Calculated properties

hydroxylated α-Al2O3(0001), with 15.3 bridging OH per nm², B atom (in BCl; bonded to Cl, and to 3 O of the surface) of the adsorbed product of the step O-H* + O-BCl2* → (O)2BCl* + HCl (earlier: BCl3 binds at O-H and loses Cl as HCl), coverage 0.73 per nm² / r2SCAN+rVV10 (remark: the product may have lower forms) / r(B-Cl) 1.97 angstrom / distance from B to the nearest surface O atom 1.41 angstrom / longest B–O(surf) bond length 1.67 angstrom / height z (z = 0 at the top heavy atom of the adsorbate-free surface) 0.3 angstrom